Ia-3 Ho2O3(110)/Ia-3 Gd2O3(110) stack / r²SCAN+rVV10 with HSE06 band edges (remark: 4f levels left out) / valence band offset (Ho2O3 relative to Gd2O3) -0.07 eV / conduction band offset (Ho2O3 relative to Gd2O3) 0.07 eV
Ge(111)/MoIr3 interface / DFT (r2SCAN) / interface energy per unit area 0.96 J/m²
Al0.8125Ga0.1875As/GaAs heterojunction, strained to GaAs (001) / HSE06 + spin-orbit coupling / conduction band offset (GaAs relative to Al0.8125Ga0.1875As) -0.188 eV / valence band offset (Al0.8125Ga0.1875As relative to GaAs) -0.475 eV / calculated band gap of Al0.8125Ga0.1875As 1.967 eV / calculated band gap of GaAs 1.304 eV
Pm-3m SmRh(110) on a R-3m RbDyO2(10-14) substrate / r²SCAN+rVV10 with HSE06 band edges (remark: this method failed a lab check: a barrier's change between two metals on one substrate; 4f levels left out) / Schottky barrier to the conduction band 1.17 eV / Schottky barrier to the valence band 3.87 eV
Pbam PbZrO3(100)/C2/m BiSe2(100) interface / r²SCAN+rVV10 / separation work 0.95 J/m² / smallest cross-interface atomic separation 2.26 Å / interface dipole Δ -1.97 eV
monolayer PbI2 on Ti(11-20) / r²SCAN+rVV10 (remark: the sheet didn't stay whole) / ideal work of separation (unrelaxed) 2.688 J/m² / vertical separation d_z at the interface 2.055 Å / work function Φ of the contact 3.350 eV / vacuum level with the sheet relative to that without it 1.689 eV
Ti5Si3 on CdZnTe2(110) / r²SCAN with HSE06 band edges (remark: this method failed a lab check: a barrier's change between two contacts on one III–V crystal; this method failed a lab check: a barrier's change between two nitrides or other such compounds on Si or Ge) / Schottky barrier to the conduction band 0.53 eV / Schottky barrier to the valence band 0.95 eV
P4/nmm ThOS(001) on F-43m CuBr(100) / r²SCAN+rVV10 / separation work 0.80 J/m² / smallest cross-interface atomic separation 2.32 Å / interface dipole Δ -0.03 eV